First-principles data

Formula	Space group	System	Functional	Density of states within about 0.4 eV of the Fermi level [states/eV per atom]	Net spin moment of the cell [μB]	Largest spin moment on one atom [μB]
Ba2LaRhO6	Fm-3m	S substituting for O, 1 in 18	DFT-HSE06	0.007	6	1.107